Computed values

- Ag at the Σ3 symmetric tilt boundary with (112) boundary plane and [1-10] tilt axis in fcc Cu, substituting for Cu in the grain-boundary plane, one solute per 0.63 nm² of GB area: r2SCAN (remark: this method missed its lab check) solute segregation energy, referenced to a substitutional site in bulk Cu (negative values favour segregation) -0.12 eV